Calculated properties

[PBE] GeSiC2 [P-4m2], Ga_Ge defect, sublattice concentration 1/8: ΔE_sub = 1.22 eV
[MACE-MPA-0 (machine-learned potential)] IrRhAl4 [I4/mmm], Ni_Rh defect, sublattice concentration 1/4: ΔE_sub = 0.90 eV
[SevenNet-0 (machine-learned potential)] Be8Cu2MgCd [P-4m2], Au_Cu defect, sublattice concentration 1/8: ΔE_sub = -0.48 eV
[LDA] CaHgGeSb2 [P-6m2], Sc_Ca defect, sublattice concentration 1/6 (remark: doubtful: it includes the strain energy of another functional's geometry): ΔE_sub = 0.10 eV
[LDA] RbMo3Te3 [P6_3/m], Cs_Rb defect, sublattice concentration 1/4: ΔE_sub = -0.09 eV
[PET-OMAD-S (machine-learned potential)] Cd3HgS2Se2 [Pmm2], P_S defect (next to 2 Cd and 2 Hg), sublattice concentration 1/8: ΔE_sub = 1.46 eV
[PBEsol+D3(BJ)] MgO (magnesia) [Fm-3m], F_O defect, sublattice concentration 1/16 (remark: doubtful: it includes the strain energy of another functional's geometry): ΔE_sub = 2.81 eV
[r2SCAN+D3(BJ)-ATM] LaAgHf2O6 [Pmn2_1], Cl_O defect (site 3 of 4), sublattice concentration 1/24 (remark: doubtful: it includes the strain energy of another functional's geometry): ΔE_sub = 4.72 eV
[MACE-MPA-0 (machine-learned potential)] HfSn3S8 [R-3m], Bi substituting for Sn, 1 in 6: ΔE_sub = 0.89 eV
[MACE-MPA-0+D3(BJ) (machine-learned potential)] monoclinic zirconium oxide [P2_1/c], S_O defect (4-fold site), sublattice concentration 1/16: ΔE_sub = 4.22 eV
[r2SCAN] HfMoCN [P3m1], P_N defect, sublattice concentration 1/9: ΔE_sub = 2.37 eV
[r2SCAN] cubic Laves phase ZrMo2, Y_Zr defect, sublattice concentration 1/8: ΔE_sub = 0.92 eV
[WC] Ni2B [I4/mcm], P substituting for B, 1 in 8 (remark: doubtful: it includes the strain energy of another functional's geometry): ΔE_sub = 0.05 eV
[r2SCAN] Zn6SSe5 [P3m1], P_S defect, sublattice concentration 1/4: ΔE_sub = 2.44 eV
[r2SCAN] MgAl2O4 (magnesium aluminum oxide) [Imma], Zn_Al defect (6-fold site), sublattice concentration 1/8: ΔE_sub = 6.15 eV
[PBE] SiSn [P1], Al substituting for Si (site 4 of 4), 1 in 16 (remark: doubtful: it includes the strain energy of another functional's geometry): ΔE_sub = -0.10 eV
[WC] w-BN [P63mc], Zn substituting for B, 1 in 24 (remark: doubtful: it includes the strain energy of another functional's geometry): ΔE_sub = 6.92 eV
[PBEsol] Nb3Sb [P42/mmc], Zr substituting for Nb (site 1 of 2), under -2.4% of biaxial strain in the (001) plane, 1 in 24 (remark: doubtful: it includes the strain energy of another functional's geometry): ΔE_sub = 0.22 eV
[PBE] ZnSiSb2 [R3m], Sn_Si defect, sublattice concentration 1/13 (remark: doubtful: it includes the strain energy of another functional's geometry): ΔE_sub = -0.55 eV
[LDA] Mg2AlIn [P2/m], Zn_Al defect, sublattice concentration 1/8 (remark: doubtful: it includes the strain energy of another functional's geometry): ΔE_sub = 0.01 eV
[LDA] TaMoN [P4/nmm], C_N defect, sublattice concentration 1/8 (remark: doubtful: it includes the strain energy of another functional's geometry): ΔE_sub = 2.10 eV
[PBEsol] B6N3AsP2 [Cm], Ge_P defect (site 2 of 2), sublattice concentration 1/4: ΔE_sub = 2.06 eV
[LDA] PbGe7 [Pmm2], As_Ge defect (site 4 of 5), sublattice concentration 1/28 (remark: doubtful: it includes the strain energy of another functional's geometry): ΔE_sub = 0.32 eV
[PBE+D3] beta-indium(II) selenide, Sn_In defect, sublattice concentration 1/16 (remark: doubtful: it includes the strain energy of another functional's geometry): ΔE_sub = 1.08 eV
[LDA] Ge3Si [P-4m2], In_Si defect, sublattice concentration 1/16 (remark: doubtful: it includes the strain energy of another functional's geometry): ΔE_sub = 0.57 eV
[PBE] D022 niobium trialuminide, Zr_Nb defect, sublattice concentration 1/9 (remark: doubtful: it includes the strain energy of another functional's geometry): ΔE_sub = -0.04 eV
[PBEsol] Al3P2As [Imm2], Sn substituting for Al (next to 2 As and 2 P), 1 in 15: ΔE_sub = 1.76 eV
[LDA] gamma-gallium(II) selenide, As_Se defect (site 1 of 2), -1% biaxial strain in the (0001) plane, 1/14 doping (remark: doubtful: it includes the strain energy of another functional's geometry): ΔE_sub = 1.35 eV
[PBE+D3(BJ)] HfZrS3Se [Pm], Cl_S defect (site 3 of 3), sublattice concentration 1/12: ΔE_sub = -0.27 eV
[SevenNet-0 (machine-learned potential)] spinel MgRh2O4 [Fd-3m], Au_Mg defect, sublattice concentration 1/8: ΔE_sub = 5.71 eV
[PET-OMat-S (machine-learned potential)] Hf2ZrC3 [Immm], B_C defect (site 2 of 2), sublattice concentration 1/15: ΔE_sub = 1.31 eV
[MACE-MPA-0 (machine-learned potential)] Co3PtSi4 [R3], Ga_Co defect, sublattice concentration 1/12: ΔE_sub = 2.73 eV